Computed values

H<sub>3</sub>PO<sub>4</sub> attack on a ScF<sub>2</sub>(H<sub>2</sub>O)-OSc(OH)<sub>2</sub>(H<sub>2</sub>O) cluster representing Sc<sub>2</sub>O<sub>3</sub> with Sc–O bond rupture in aqueous medium (3 additional explicit waters, etchant concentration 1 mol/L, via initial coordination of the entering group to the metal) was studied in ωB97M-V/C-PCM//B3LYP-D4 (remark: this method missed its lab check; the metal has fewer neighbors than in many solids, so may react far more easily than its film; the metal may hold too few waters; ωB97M-V's barriers on metals are below measured ones; forms with a further bridge, which can be much lower, were left out), where its Gibbs free energy barrier at 25 °C (largest rise from the reactants or any preceding minimum) equals 49.1 kJ/mol and its log10 of the pseudo-first-order Eyring rate constant per bond in s⁻¹ at 25 °C and 1 mol/L etchant equals 4.2.
Within r2SCAN-D4/SMD//B3LYP-D4, HF<sub>2</sub>⁻ attack on a SiF<sub>3</sub>-NHCH<sub>3</sub> cluster representing SiCN with Si–N bond rupture in aqueous medium (explicit solvation by 3 further H2O, 1 mol dm⁻³ etchant, associative mechanism as an alternative to the lowest route found) (remark: this method missed its lab check; ωB97M-V's Si-N barriers are far below those from measured etch rates) is found to have a Gibbs free energy barrier at 25 °C (largest rise from the reactants or any preceding minimum) of 57.2 kJ/mol.
Within ωB97M-V/C-PCM//B3LYP-D4, the Si(NH<sub>2</sub>)(OH)<sub>2</sub>-NH<sub>2</sub> + NH<sub>4</sub>⁺/HF<sub>2</sub>⁻ reaction in water (Si–N cleavage, silicon nitride cluster model) (3 additional explicit water molecules, 1 M preassociated etchant, alternative associative pathway, not the lowest path found) (remark: this method missed its lab check; ωB97M-V's Si-N barriers are far below those from measured etch rates) is found to have a Gibbs free energy barrier at 25 °C (largest rise from the reactants or any preceding minimum) of 29.5 kJ/mol.
the oxidation of the Ge–H bond in the Ge cluster model Ge(GeH<sub>3</sub>)<sub>3</sub>-H by H<sub>2</sub>SO<sub>5</sub> in aqueous solution (1 mol dm⁻³ preassociated etchant, 3 further water molecules treated explicitly, oxidation in one elementary step) was studied in r2SCAN-D4/SMD//B3LYP-D4 (remark: this method missed its lab check; B3LYP-D4 and ωB97M-V disagree, so the saddle may be misplaced; ωB97M-V's barriers for Ge and SiGe are far above those from measured etch rates), where its Gibbs free energy barrier at 25 °C (largest rise from the reactants or any preceding minimum) equals 55.2 kJ/mol and its log10(k<sub>Eyring</sub>/s⁻¹) per bond at 25 °C with 1 mol/L pre-associated etchant equals 3.1.